the reaction Ru(chd)(CO)3* → Ru(cyclo[CH2CHCHCHCHCH])(CO)3* + H* on Ru(0001) precovered with 1.3 chd per nm² (1.59 nm² cell, chd: 1,3-cyclohexadiene) was studied in optB88-vdW//rev-vdW-DF2 (remark: the same calculation in rev-vdW-DF2 missed its lab check on clean surfaces' barriers; the search may have missed a lower arrangement of the layer), where its energy barrier for the surface reaction from the adsorbed initial state equals 0.55 eV, its E_a,app (from the gas-phase reactant) equals -2.90 eV and its transition-state destabilisation relative to the clean surface, both energies referenced to the gas (positive = less stable) equals -0.04 eV. the gas-phase ion-pair formation e⁻ + RuCpH(CO)2 → RuCpH(CO)⁻ + CO⁺ + e⁻ was studied in r2SCAN-D4//ωB97X-D3(BJ) (remark: not checked against measurements), where its thermochemical threshold E_th(0 K) equals 15.00 eV. Within detailed balance with unit sticking on r2SCAN+rVV10//rev-vdW-DF2, HBr adsorbed on Si-terminated C54-TiSi2(111) (remark: the same calculation in rev-vdW-DF2 missed its lab check on binding energies) is found to have a log10 of the desorption rate constant in s⁻¹ at 200 °C of 11.9, a log10 of the desorption rate constant in s⁻¹ at 300 °C of 12.3 and a log10 of the desorption rate constant in s⁻¹ at 400 °C of 12.5. Within rev-vdW-DF2, MoO2Br adsorbed on the silicon-terminated (112) face of tetragonal MoSi2 already covered with 12.1 oxygen atoms per square nanometer (cell cross-section 1.24 nm^2) (remark: the surface itself rearranges; the layer has a lower arrangement that the search missed; may include a further rebuilding of the surface) is found to have a smallest bond length between Mo of the adsorbate and Si of the surface of 2.53 Å, a smallest bond length between Br of the adsorbate and Si of the surface of 2.78 Å, a smallest bond length between O of the adsorbate and Si of the surface of 1.70 Å, a d_Mo–Br of the adsorbed species of 2.48 Å and a longest Mo-O bond length in the adsorbate of 1.88 Å. gaseous Ru(dmpd)2 (name: bis(2,4-dimethylpentadienyl)ruthenium) was studied in ωB97X-D3(BJ), where its shortest centre–ligand Ru–C bond distance equals 2.150 Å, its longest center-to-ligand Ru–C distance equals 2.199 Å and its dmpd-Ru-dmpd angle equals 169 degrees. the aqueous conversion of [Cu(H3SiO4)2(H2O)4] (octahedral, doublet, ligand bound by 2 O, protonated at O ×6) to [Cu(H3SiO4)2(H2O)2] (square planar, doublet, ligand bound by 2 O, protonated at O ×6) (balanced by liquid water; ligand, in any protonation state: silicate) was studied in ωB97M-V/SMD//B3LYP-D4 with no outer waters (remark: not checked against measurements), where its standard free energy change ΔG° at 25 °C equals -11.8 kJ/mol. Within r2SCAN+rVV10, the etch step (*Si)SiCl3 → *SiCl + SiCl2(g) (SiCl2 leaving; once the site has reacted with 2 HCl) on Si0.5Ge0.5(100)-(2×1) surface, each dimer atom capped by one Cl (1.22 nm^2 surface supercell) (remark: includes the strain of a crowded layer; one random arrangement of the alloy) is found to have a new silicon–chlorine bond length in the product of 2.08 Å. Within r²SCAN, polar orthorhombic Hf0.5Zr0.5O2 doped with 6.25% Y (cation-site basis) with both compensating (1.56%) and uncompensated (3.12%) vacancies on the O sites (fully relaxed, single Hf15Zr15Y2O61 SQS) (remark: not checked against measurements) is found to have an orientationally averaged static dielectric constant, clamped cell of 24.1, a mean optical dielectric constant of 5.21, a low-frequency dielectric constant along [100], the long axis, at constant strain of 20.6, a κ along b (static, fixed strain) of 25.3 and a polar-axis (c) static dielectric constant, strain-clamped of 26.6. Within r2SCAN + Boltzmann transport with a constant mean free path, Al2 Sn2 Sr3 (space group Immm) (r²SCAN geometry, a < b < c setting) (remark: this method missed its lab check; a component's sign depends on the scattering that is assumed; the bands' parts of the mean Hall coefficient nearly cancel, so unequal scattering could change even its sign; so anisotropic that a polycrystal's value can lie far from the mean) is found to have an initial slope dρ_H/dB of the ordinary Hall resistivity for B ∥ a at 295 K (negative if electron-like) of -2.85 ×10⁻¹⁰ m³/C, a weak-field ordinary Hall coefficient at 295 K with the magnetic field along the b axis of 0.439 ×10⁻¹⁰ m³/C, an initial slope dρ_H/dB of the ordinary Hall resistivity at 295 K for B ∥ c (negative if electron-like) of 2.92 ×10⁻¹⁰ m³/C and a direction-averaged ordinary low-field Hall coefficient R_H at 295 K (negative for electrons) of 0.171 ×10⁻¹⁰ m³/C. gaseous ZrBr3 (name: zirconium tribromide) was studied in PBE0-D3(BJ)//ωB97X-D3(BJ) (remark: not checked against measurements; a ground state's spin is unsure), where its AEA equals 1.52 eV and its E(neutral) − E(anion) at the anion's equilibrium geometry equals 1.79 eV. La-doped wurtzite Al0.67Sc0.33N with La on 4.17% of cation sites (unstressed single-domain crystal, disorder represented by a single Al30Sc16La2N48 quasirandom cell) was studied in r2SCAN+rVV10 (remark: not checked against measurements), where its e33 equals 2.47 C/m2, its e31 equals -0.68 C/m2, its e15 equals -0.34 C/m2 and its thin-film piezoelectric stress constant e31,f (clamped) equals -2.21 C/m2. the gas-phase dissociative ionization e⁻ + Cu(allyl)2 → Cu(allyl)⁺ + allyl + 2 e⁻ was studied in ωB97M-V//ωB97X-D3(BJ) (remark: not checked against measurements), where its thermochemical threshold E_th(0 K) equals 8.63 eV.